Calculated properties

tetragonal Au₂La₃ in P4/mbm; WC (remark: doubtful: it includes the strain energy of another functional's geometry); E − E(I4/mmm): -39.69 meV atom⁻¹
cubic XeF₂ in Fm3̄m; PET-MAD-S 1.6 (machine-learned potential) (remark: doubtful: it includes the strain energy of another functional's geometry); E − E(I4/mmm): 860.5 meV atom⁻¹